Simulation summary

With PBEsol on HSE06 geometries, we obtain for the Mg-H pair (Mg_Ga–H_i) in zinc-blende GaAs (space group F-43m, #216) (charge -1, spin 1/2, about Cs symmetry, nucleus: As with 4 Ga at 2.44 to 2.46 Å, 5.73 Å from the atom with the most spin) (remark: this charge is never the stable one; not fully relaxed) a CQ(⁷⁵As) of -8.43 MHz and a Voronoi atomic spin population ρ of 0.054 electrons.
Calculations on an MFM capacitor at V = 0 (film: Pca21 ZrO2 (001), both electrodes: Cr (110)) (8 cation layers thick, bcc Cr strained to match the film, single domain with abrupt interfaces, polarization relative to cubic fluorite) with LDA on r2SCAN+rVV10 geometries (remark: the same calculation in HSE06 missed its lab check) yield an n-type Schottky barrier with polarisation pointing away from the interface of 1.09 eV, a Φn (P pointing toward the interface) of 0.94 eV, a p-type SBH (polarization away from the interface) of 2.74 eV and a Φp (P pointing toward the interface) of 2.89 eV.